Calculated properties

Calculations on Ta2NbV3N6 (P-6) with PET-MAD-S 1.6 (machine-learned potential) yield a formation energy of -1.2 eV/atom.
Calculations on the (010) face of WSiGe (No. 59) (slab thickness = 12.1 Å) with GGA-PBEsol (remark: doubtful: it includes the strain energy of another functional's geometry) yield a surface formation energy of 2.2 J/m².
Calculations on the (110) face of 3C-SiC (No. 216) (H-terminated 13.9 Å slab) with GGA-PBE yield an E$_{vac}$ − E$_{VBM}$ of 5.0 eV.
With HSE06@PBE, we obtain for a two-dimensional structure of GeO (No. 129) (2 ML) an E$_{vac}$ − E$_{CBM}$ of 3.2 eV.